{"compound": "BaIn₄Sn₃", "space_group": "#123", "method": "DFT (r2SCAN)", "Re(ε) at 633 nm": 0.61, "absorptive part ε2 of the complex permittivity for 633 nm light": 20}